Computed values

## Na2Ga2O2SSe in Pm, -2% (001) biaxial strain
PBEsol results
lowest optical phonon frequency at Γ (imaginary shown as negative): 71.05 cm⁻¹
direction-averaged optical dielectric constant: 4.077
zero-frequency electronic refractive index (directional average): 2.019

## Cd3Zn2Te5 in Imm2
PET-OMat-S+D3(BJ) (machine-learned potential) results
lowest optical phonon frequency at Γ (imaginary shown as negative): 26.19 cm⁻¹
lattice thermal conductivity at 300 K, averaged over x, y and z: 3.278 W/(m·K)
isotopically pure lattice thermal conductivity κ_pure at 300 K, averaged over x, y and z: 3.322 W/(m·K)